Simulation summary

DFT-PBE run on rhombohedral MnSe5Zn4(11-20) (R3m), 6.1 Å film finished: calculated band gap = 0.6 eV
PBE0 run on orthorhombic Cd2HgSeTe2 (Imm2) finished: calculated band gap = 1.5 eV